Simulation summary

Crystal, System, Functional, Remark, per-cell infrared absorption intensity for light polarized normal to the surface [km/mol]
zincblende ZnS(110) surface with one H₂S adsorbed per surface Zn atom and 1/3 of the molecules dissociated to SH + H, "band of the free S-H stretch of hydrogen-bonded SH2 bonded to Zn (one mode per cell) at the reacting site after the step S-H* + HfCl4 → S-HfCl3* + HCl, 1.2 nm² surface cell", rev-vdW-DF2, not checked against measurements; the product may have lower forms, 0.2
amorphous InGaZnO4 with 6.9 OH per nm², "band of the O-H stretch of OH bonded to Ga and In (one mode per cell) at the reacting site before the step O-H* + MoO2Cl2 → O-MoO2Cl* + HCl, 1.2 nm² cell", DFT-PBEsol, "not checked against measurements; one small patch, and a learned potential made the glass", 12
β-Si₃N₄(0001) surface terminated with 6.0 NH₂ and 6.0 NH per nm², "band of the antisymmetric Si-N stretch of N bonded to Hf and two Si (one mode per cell) at the reacting site after the step N-HfCl(NH2)2* + NH3 → N-Hf(NH2)3* + HCl (earlier: HfCl4 binds at N-H and loses Cl as HCl, then NH3 replaces the grafted group's Cl with NH2, releasing HCl (twice)), 1.5 nm² surface cell", r2SCAN+rVV10, not checked against measurements; the product may have lower forms, 56
amorphous SiO₂ slab bearing 4.1 OH per square nanometer of surface, "band of the antisymmetric Si-O stretch of O bonded to two Si (mixed with the Si-O stretch of OH bonded to Si; bend of OH bonded to Si; the lower in wavenumber of 2 such; 2 modes per cell) at the reacting site after the step O-H* + O-Si(nPr)Cl2* → (O)2Si(nPr)Cl* + HCl (earlier: Si(nPr)Cl3 binds at O-H and loses Cl as HCl), 1.5 nm² surface cell", DFT-PBEsol, "not checked against measurements; one small patch, and a learned potential made the glass; the product may have lower forms", 73